DFT results

Cl1 Ga1 S1 (space group P2₁/m) was studied in rev-vdW-DF2, where its volume equals 24.0 Å³/atom.
Within DFT (PBEsol), GaAl3BP5 (space group R3m) (-1% biaxial strain in the (10-10) plane) is found to have a volume of 18.4 Å³/atom.
Within r2SCAN meta-GGA, Ba3 O9 Sc4 (space group R3̄) (-1% (0001) biaxial strain) is found to have a volume of 14.3 Å³/atom.
WTlF6 (space group R-3) was studied in PET-OMat-S (machine-learned potential), where its volume equals 25.7 Å³/atom.
LiHf2Cl6 (space group P-31m) was studied in OFR2, where its volume equals 20.7 Å³/atom.
Within r2SCAN meta-GGA, NaBrF2 (space group R-3m) (at 5 GPa) is found to have a volume of 15.8 Å³/atom.
Within DFT (PBEsol), Ba1 O6 Pb1 Ti2 (space group Amm2) (under uniaxial strain of +2.4% in the [010] direction) is found to have a volume of 12.7 Å³/atom.
Within PBEsol+D3(BJ)-ATM+SOC, In1 Sb2 Sn1 (space group P4/mmm) (-1% (001) biaxial strain) is found to have a volume of 26.3 Å³/atom.